1. amorphous In-Ga-Zn oxide (In:Ga:Zn = 1:4:1), metal with a share of the trapped electrons at interstitial H (charge -1; with two electrons trapped on metals): LAK on r2SCAN geometries (remark: such values missed their lab check, which had only other elements; a learned potential made the glass; some sites may ionize in a larger cell; some sites aren't minima in HSE06; most sites include a lasting rearrangement of the glass; most sites are probably less stable than at charge +1) ¹¹⁵In C_Q magnitude (mean of 33 In sites) 313 MHz, unsigned quadrupolar coupling C_Q of the ¹¹⁵In nucleus, lowest value among 33 sites where the species is In 133 MHz, ¹¹⁵In quadrupole coupling e²qQ/h (C_Q), largest magnitude among 33 sites occupied by In 505 MHz, 1σ dispersion in the magnitude of C_Q (e²qQ/h) for ¹¹⁵In over 33 indium sites 83 MHz, ¹¹⁵In NMR quadrupolar coupling magnitude abs(C_Q), averaged over the 9 sites with 3 In–O bonds each 367 MHz, ¹¹⁵In NMR quadrupolar coupling magnitude abs(C_Q), averaged over the 16 sites with 4 In–O bonds each 311 MHz
2. In-Ga-O in the amorphous phase (In:Ga at. ratio 1:1), metal with a share of the trapped electrons at an O vacancy (charge 0): LAK on r2SCAN geometries (remark: such values missed their lab check, which had only other elements; a learned potential made the glass; some sites may ionize in a larger cell; some sites aren't minima in HSE06; some sites include a lasting rearrangement of the glass) ¹¹⁵In C_Q magnitude (mean of 31 In sites) 260 MHz, unsigned quadrupolar coupling C_Q of the ¹¹⁵In nucleus, lowest value among 31 sites where the species is In 65 MHz, ¹¹⁵In quadrupole coupling e²qQ/h (C_Q), largest magnitude among 31 sites occupied by In 422 MHz, 1σ dispersion in the magnitude of C_Q (e²qQ/h) for ¹¹⁵In over 31 indium sites 84 MHz, ¹¹⁵In NMR quadrupolar coupling magnitude abs(C_Q), averaged over the 4 sites with 3 In–O bonds each 287 MHz, ¹¹⁵In NMR quadrupolar coupling magnitude abs(C_Q), averaged over the 20 sites with 4 In–O bonds each 274 MHz
3. In-Zn-O in the amorphous phase (In:Zn at. ratio 1:2), metal with a share of the trapped electrons at an O vacancy (charge 0): HSE06 on r2SCAN geometries (remark: such values missed their lab check, which had only other elements; a learned potential made the glass; some sites may ionize in a larger cell; some sites aren't minima in HSE06; some sites include a lasting rearrangement of the glass) ¹¹⁵In C_Q magnitude (mean of 21 In sites) 250 MHz, unsigned quadrupolar coupling C_Q of the ¹¹⁵In nucleus, lowest value among 21 sites where the species is In 56 MHz, ¹¹⁵In quadrupole coupling e²qQ/h (C_Q), largest magnitude among 21 sites occupied by In 485 MHz, 1σ dispersion in the magnitude of C_Q (e²qQ/h) for ¹¹⁵In over 21 indium sites 109 MHz, ¹¹⁵In NMR quadrupolar coupling magnitude abs(C_Q), averaged over the 6 sites with 3 In–O bonds each 319 MHz, ¹¹⁵In NMR quadrupolar coupling magnitude abs(C_Q), averaged over the 10 sites with 4 In–O bonds each 255 MHz
4. amorphous In-Ga oxide (In:Ga = 2:1), metal atom (of those within 4 Å) whose 1s level changes most at an O vacancy (charge +2): r²SCAN (remark: such values missed their lab check, which had only other elements; a learned potential made the glass; some sites include a lasting rearrangement of the glass) ¹¹⁵In NMR quadrupolar coupling magnitude abs(C_Q), averaged over the 5 sites with 6 In–O bonds each 192 MHz
5. In-Ga-O in the amorphous phase (In:Ga at. ratio 1:2), nearest metal to an H on metal at interstitial H (charge -1): LAK on r2SCAN geometries (remark: such values missed their lab check, which had only other elements; a learned potential made the glass; some sites include a lasting rearrangement of the glass; most sites probably have a lower form) ¹¹⁵In C_Q magnitude (mean of 10 In sites) 275 MHz, unsigned quadrupolar coupling C_Q of the ¹¹⁵In nucleus, lowest value among 10 sites where the species is In 202 MHz, ¹¹⁵In quadrupole coupling e²qQ/h (C_Q), largest magnitude among 10 sites occupied by In 390 MHz, 1σ dispersion in the magnitude of C_Q (e²qQ/h) for ¹¹⁵In over 10 indium sites 63 MHz, mean ¹¹⁵In abs(C_Q), 3 sites bonded to 4 O and 1 H 242 MHz, mean ¹¹⁵In abs(C_Q), 6 sites bonded to 5 O and 1 H 273 MHz
6. amorphous In2O3, metal with a share of the trapped electrons at an O vacancy holding one H (charge -1; with two electrons trapped on metals): HSE06 on r2SCAN geometries (remark: such values missed their lab check, which had only other elements; a learned potential made the glass; most sites may ionize in a larger cell; some sites aren't minima in HSE06; some sites include a lasting rearrangement of the glass; most sites are probably less stable than at charge +1) ¹¹⁵In NMR quadrupolar coupling magnitude abs(C_Q), averaged over the 5 sites with 5 In–O bonds each 185 MHz
7. amorphous In-Zn oxide (In:Zn = 1:1), nearest metal to an H on metal at an O vacancy holding two H (charge +2): HSE06 on r2SCAN geometries (remark: such values missed their lab check, which had only other elements; a learned potential made the glass; some sites include a lasting rearrangement of the glass) ¹¹⁵In C_Q magnitude (mean of 4 In sites) 163 MHz, unsigned quadrupolar coupling C_Q of the ¹¹⁵In nucleus, lowest value among 4 sites where the species is In 110 MHz, ¹¹⁵In quadrupole coupling e²qQ/h (C_Q), largest magnitude among 4 sites occupied by In 204 MHz, 1σ dispersion in the magnitude of C_Q (e²qQ/h) for ¹¹⁵In over 4 indium sites 47 MHz
8. amorphous In-Ga-Zn oxide (In:Ga:Zn = 5:1:3), metal with a share of the trapped electrons at an O vacancy (charge 0): HSE06 on r2SCAN geometries (remark: such values missed their lab check, which had only other elements; a learned potential made the glass; some sites may ionize in a larger cell; some sites aren't minima in HSE06) ¹¹⁵In NMR quadrupolar coupling magnitude abs(C_Q), averaged over the 9 sites with 5 In–O bonds each 181 MHz